DFT results

Compound, Symmetry, Theory, Result
Zn3AuCu2Pd6, "Cmmm, no. 65", PBEsol, density 11.57 g/cm³; mean distance to the nearest neighbour 2.582 Å; lattice constant a 4.147 Å; lattice constant b 12.48 Å; lattice constant c 6.424 Å; mean distance from Au to its 12 nearest neighbours 2.769 Å
Nb2HfZrN4, "P3m1, no. 156", r2SCAN, density 9.466 g/cm³; mean distance to the nearest neighbour 2.220 Å; lattice constant a 3.064 Å; lattice constant c 11.04 Å; mean distance from the Hf site to its 6 nearest neighbours 2.242 Å
ZrY2O3, "I4/mmm, no. 139", r2SCAN, density 6.583 g/cm³; mean distance to the nearest neighbour 2.308 Å; lattice constant a 3.341 Å; lattice constant c 14.32 Å; mean distance from the O site to its 6 nearest neighbours 2.378 Å
BeMgSrN2, "I4mm, no. 107", r2SCAN, density 3.384 g/cm³; mean distance to the nearest neighbour 1.831 Å; lattice constant a 3.608 Å; lattice constant c 11.23 Å; mean distance from the Be site to its 2 nearest neighbours 1.529 Å